First-principles data

With LDA+U, we obtain for manganese chloride [No. 164] (remark: not the ground state; doubtful: it includes the strain energy of another functional's geometry) an energy relative to the R-3m structure of 0.01 meV/atom. Calculations on sodium bismuth sulfide [No. 123] with PBE+D3(BJ) yield an energy relative to the R-3m structure of 84.23 meV/atom. Calculations on gallium(III) phosphide [No. 194] with WC (remark: doubtful: it includes the strain energy of another functional's geometry) yield an energy relative to the R-3m structure of 264.6 meV/atom. Calculations on 6H-germanium carbide (initial structure: P63mc, variant 2) with GFN1-xTB (tight binding) yield an energy relative to the R-3m structure of 77.44 meV/atom.